First-principles data

Si3C2Ge [Pm], As substituting for Ge (site 1 of 2), 1 in 4 by PET-OMat-S (machine-learned potential) -> substitution energy E_sub 0.04 eV
ordered Ge₀.₁Si₀.₉ [R3m, #160], substitutional P impurity at the Si site (site 4 of 9), 1 out of 36 by GGA-PBEsol -> substitution energy E_sub 0.12 eV
Li1 Mg7 [P6̄m2, #187], substitutional Pb impurity at the Mg site (site 2 of 3), 1 out of 21 by GGA-PBEsol (remark: doubtful) -> substitution energy E_sub -0.41 eV
ordered Ga₀.₅Al₀.₅Bi [P1, #1], substitutional P impurity at the Bi site (site 6 of 6), 1 out of 12 by MACE-MPA-0 (machine-learned potential) -> substitution energy E_sub -0.71 eV
Hf1 S7 Se1 Sn3 [Pm, #6], substitutional In impurity at the Sn site (site 3 of 3), 1 out of 6 by PBE+D3(BJ) -> substitution energy E_sub 0.48 eV
Al1 Ni2 Sb1 Ti2 [R3m, #160], substitutional Y impurity at the Ti site (site 1 of 2), 1 out of 8 by PET-MAD-S 1.6 (machine-learned potential) -> substitution energy E_sub 0.25 eV
Au2 Mg1 Pb1 Sn2 [R3m, #160], substitutional Bi impurity at the Pb site, 1 out of 4 by r2SCAN+SOC (remark: doubtful: it includes the strain energy of another functional's geometry) -> substitution energy E_sub 0.17 eV
β-tin Si, substitutional Sb, 1 out of 48 by SCAN (remark: doubtful: it includes the strain energy of another functional's geometry) -> substitution energy E_sub 0.67 eV
β-Mn-type Mo₃Al₂C, substitutional N impurity at the C site, 1 out of 4 by GGA-PBE (remark: doubtful: it includes the strain energy of another functional's geometry) -> substitution energy E_sub -0.82 eV
ordered In₀.₅Ga₀.₅Sb₀.₅As₀.₅ [R3m, #160], substitutional Cd impurity at the In site, 1 out of 7 by GGA-PBEsol (remark: doubtful) -> substitution energy E_sub 0.31 eV
Mo1 S4 Zr1 [P6̄m2, #187], substitutional P impurity at the S site (next to 3 Zr), biaxial ε∥ = -1.6% on (0001), doping level 1/16 by MACE-MPA-0 (machine-learned potential) (remark: doubtful: it includes the strain energy of another functional's geometry) -> substitution energy E_sub 1.81 eV
ordered Mg₀.₅Zn₀.₅Al₂O₄ [I4̄m2, #119], substitutional Ge impurity at the Al site, 1 out of 8 by MACE-MPA-0+D3(BJ) (machine-learned potential) -> substitution energy E_sub 4.74 eV
CuZnO2 [P3m1], N substituting for O (next to 3 Cu and 1 Zn), 1 in 18 by GGA-PBEsol -> substitution energy E_sub 2.71 eV
Ir1 O4 Ru1 [P4̄2₁m, #113], substitutional Al impurity at the Ru site, 1 out of 4 by MACE-MPA-0 (machine-learned potential) -> substitution energy E_sub -4.06 eV
ordered In₀.₅Al₀.₅As₀.₅Sb₀.₅ [R3m, #160], substitutional Sn impurity at the In site, 1 out of 7 by GGA-PBEsol (remark: doubtful: it includes the strain energy of another functional's geometry) -> substitution energy E_sub 0.89 eV
AuCu3Sn4 [P-3m1], Fe substituting for Cu (next to 1 Au, 1 Cu and 6 Sn), 1 in 12 by PET-OMat-S (machine-learned potential) -> substitution energy E_sub 0.50 eV
B2 C3 Th3 [P2/m, #10], substitutional S impurity at the B site, 1 out of 8 by GGA-PBEsol -> substitution energy E_sub -1.18 eV
ZrO2 [Pca21], S substituting for O (3-fold site), 1 in 16 by SevenNet-0 (machine-learned potential) -> substitution energy E_sub 4.38 eV
ordered Sc₀.₇₅In₀.₂₅N [R3̄m, #166], substitutional S impurity at the N site (next to 3 In and 3 Sc), 1 out of 16 by SevenNet-l3i5 (machine-learned potential) -> substitution energy E_sub 0.85 eV
Co3PdGeSi3 [R3], Pb substituting for Ge, 1 in 4 by GGA-PBEsol -> substitution energy E_sub 2.42 eV
C1 Te2 Ti2 [I4/mmm, #139], substitutional P impurity at the Te site, 1 out of 10 by rVV10 -> substitution energy E_sub 0.24 eV
Si4 Ti1 V1 [P2₁/m, #11], substitutional W impurity at the vanadium site, 1 out of 4 by LDA (remark: doubtful: it includes the strain energy of another functional's geometry) -> substitution energy E_sub 1.14 eV
NaCl-type SnSb, substitutional Bi impurity at the Sn site, 1 out of 16 by TPSS (remark: doubtful) -> substitution energy E_sub 0.12 eV
perovskite BaSnO₃, substitutional Nb impurity at the Sn site, 1 out of 8 by GGA-PBEsol (remark: doubtful) -> substitution energy E_sub -3.73 eV